Hf0.5Zr0.5O2 (Pca2₁) doped with Ce at 6.25% of the cation sublattice, (111) film with εxx = εyy = -3% in the film plane, one Hf15Zr15Ce2O64 SQS supercell, all polar units switched together via the tetragonal phase by r2SCAN+rVV10 -> volume per cation site (at the transition state) 33.51 Å³, calculated band gap (at the transition state) 2.65 eV
P42/nmc tetragonal HfO2, Sc on 12.5% of cation sites, compensating O vacancies on 3.12% of O sites, Hf28Sc4O62 SQS supercell, one configuration, matched to the polar phase's (111) plane at -2% biaxial strain, own lowest-energy orientation by r2SCAN+rVV10 (remark: the tetragonal cell is distorted, and is tetragonal only on average) -> volume per cation site 32.58 Å³, mean in-plane stress (positive if tensile) -2.5 GPa